Calculated properties

At the LDA level, Ca2AgAl7 (P4mm, no. 99) shows a volume of 20 Å³ per atom.